DD-r2SCAN + one-dimensional multiphonon theory with HSE06 coupling run on monoclinic HfO2, interstitial Ru, total magnetic moment 1 μB for q = -1 and 0 μB for q = -2 (remark: one charge is never the lowest (negative U); such values missed their lab check badly, and real capture can be far faster) finished: σn(T = 300 K) for direct multiphonon capture of an electron at a defect of charge -1 = 3.1e-18 cm²
HSE06 + one-dimensional multiphonon theory run on 4H-SiC in P63mc, Mo atom occupying a Si lattice site, at a cubic (k) Si lattice site, total spin moment 2 μB in the 0 charge state and 3 μB in the -1 charge state (remark: the spin is unsure; depends on where the coupling is taken; such values missed their lab check badly, and real capture can be far faster) finished: σn(T = 300 K) for direct multiphonon capture of an electron at a defect of charge 0 = 1.8e-15 cm², σn(T = 150 K) for direct multiphonon capture of an electron at a defect of charge 0 = 2.6e-15 cm², σn(T = 450 K) for direct multiphonon capture of an electron at a defect of charge 0 = 1.4e-15 cm², direct multiphonon rate coefficient for electron capture at room temperature into the defect with initial charge q = 0 = 3.5e-08 cm³/s, thermal activation energy of σn near 300 K, electron capture at q = 0 = -0.02 eV